Al₂Ga₂Sb₃As in Pm by PET-OMAD-S (machine-learned potential) -> average volume per atom 27 Å³ per atom
Si₄GeC₃ in P4̄3m, Al at the Si position, 1 of 16 replaced by DFT (PBE) -> lattice parameter a 4.707 angstrom, average bond length at the dopant site (4 nearest neighbors) 2.148 angstrom, per-atom volume change ΔV/V0 0.511 %
chalcopyrite ZnSnP2 in I-42d by PBE0@PBE -> calculated VBM–CBM gap 2.3 eV [expt.: band gap 1.45 eV (chalcopyrite)]
face-centered cubic Co, substitutional Ni, dopant: Ni, 3.7% by DFT (PBE) -> electronic DOS in a window of about ±0.4 eV centered on the Fermi energy 1.140 states/eV per atom, spin polarization around the Fermi energy -69.71 %, total spin magnetic moment of the cell 43.55 Bohr magnetons, maximum spin magnetic moment on a single atom 1.672 Bohr magnetons
AlTi in P4/nmm by r2SCAN+rVV10 (remark: doubtful: it includes the strain energy of another functional's geometry) -> formation energy from the elements -0.2 eV/atom [expt.: AlTi (P4/mmm): formation enthalpy -74.5 kJ/mol]
BiSbS2I2 in Pmc21, sheet, 1 layer by PBE+D3(BJ) -> electron affinity χ 4.4 eV
Sn₂Ge₄Se₃Te₃ in Cm, (010) slab, 12.5 Å thick by DFT (PBEsol) -> mean distance to the closest neighbouring atom 2.689 angstrom, film thickness t from the outermost nuclear positions 10.57 angstrom, minimum atomic pair distance r_min 2.563 angstrom
rock salt KCl, (001) slab, 12.5 Å thick by hybrid DFT (HSE06) -> calculated VBM–CBM gap 6.2 eV [expt.: bulk KCl (NaCl structure, Fm-3m): band gap 8.5 eV (approximate value)]
TiMg₂GeO₆ in R3 by rigid-ion Morse (force field) -> shear modulus (VRH average) 84.61 GPa, isotropic Young's modulus in the Voigt–Reuss–Hill (VRH) scheme 218.7 GPa, frequency of the highest optical mode at Γ in the computed cell 830.8 cm⁻¹, excess enthalpy over a mechanical mixture of R3̄ MgTiO₃ and R3̄ MgGeO₃ 3.219 meV atom⁻¹, Poisson's ratio (Hill) 0.292, vL (polycrystal) 8.190 km s⁻¹
β-Si₃N₄ in P6₃/m, (0001) slab, 5.8 Å thick by DFT (PBE) -> electron affinity χ 3.8 eV [expt.: Si3N4 (amorphous): electron affinity 2.1 eV]
B1 MgO, (110) slab, 9.0 Å thick by DFT (r2SCAN) -> electron affinity χ 2.3 eV [expt.: MgO (Fm-3m): electron affinity 1.2 eV]
Y2Sc3AlN6 in Pmmm by DFT (PBE) (remark: doubtful: the gap is so narrow that the bands may be inverted) -> effective mass of electrons 0.21 mₑ